DFT results

HSE06 defect energies in mass action gives SiC (polytype 4H, dopant Al, dopant concentration 10^20.15/cm³, growth temp. 2200 °C, anion share 1) a base-10 logarithm of the hole concentration per cm³ of 19.14 and a chemical-potential supersaturation of -0.142 eV.
PBEsol predicts that NbN/HfO₂ (1.4 nm)/SiO₂ (0.8 nm) with 1 C and 2 N in the oxygen plane, 3 Hf and 1 Y in the contact plane and 4 C in the second plane has an ideal work of separation of 8.02 J m-2.